DFT results

formula; symmetry; system; theory; remark; result; measured
K3B2Ta3O12; P-62m; Zn substituting for B, 1 in 4; DFT-PBEsol; -; "a 8.898 angstrom; lattice parameter c 3.926 angstrom; average distance from the dopant site to its 3 nearest neighbors 1.815 angstrom; volumetric strain based on volume per atom 2.650 %"; -
wurtzite AlAs; P63mc; -; DFT-r2SCAN; -; "a 4.005 angstrom; lattice parameter c 6.586 angstrom; ρ 3.700 g/cm³; average nearest-neighbor distance 2.456 angstrom; smallest interatomic separation 2.456 angstrom"; AlAs (zincblende, F-43m): density 3.76 g/cm³ (calculated from lattice parameter)
tetragonal Sr₂NiTeO₆; I4/m, no. 87; Ca-on-Sr substitution (Ca_Sr), 1 in every 6 substituted; DFT-PBEsol; not the ground state; "a 5.491 angstrom; lattice parameter c 8.060 angstrom; average distance from the dopant site to its 8 nearest neighbors 2.598 angstrom; volumetric strain based on volume per atom -0.972 %"; -
epsilon-FeSi-type NiSi; -; Sb-on-Si substitution (Sb_Si), 1 in every 16 substituted; DFT-PBEsol; -; "a 4.518 angstrom; average distance from the dopant site to its 7 nearest neighbors 2.571 angstrom; volumetric strain based on volume per atom 3.419 %"; -
tetragonal ZrTi₂N₂O; I4mm, no. 107; -; DFT-PBEsol; -; "a 3.092 angstrom; lattice parameter c 12.95 angstrom; ρ 6.198 g/cm³; average nearest-neighbor distance 2.102 angstrom; smallest interatomic separation 2.004 angstrom"; -
monoclinic ordered Cd₀.₅Zn₀.₅Se₀.₃₇₅Te₀.₆₂₅; Pm, no. 6; -; DFT-r2SCAN; -; "a 7.587 angstrom; unit-cell parameter b 4.358 angstrom; lattice parameter c 14.41 angstrom; lattice angle β of the conventional cell 99.77 degrees"; -
trigonal LaY₂N₃; P3̄m1, no. 164; C-on-N substitution (C_N) (next to 3 La and 3 Y), 1 in every 12 substituted; DFT-PBEsol; -; "a 3.524 angstrom; lattice parameter c 8.727 angstrom; average distance from the dopant site to its 6 nearest neighbors 2.553 angstrom; volumetric strain based on volume per atom 0.775 %"; -
monoclinic ordered MgAl₀.₅In₀.₅; P2/m, no. 10; Si-on-Al substitution (Si_Al), 1 in every 8 substituted; DFT-PBEsol; -; "a 5.111 angstrom; unit-cell parameter b 3.197 angstrom; lattice parameter c 5.513 angstrom; average distance from the dopant site to its 12 nearest neighbors 3.080 angstrom; volumetric strain based on volume per atom -0.538 %"; -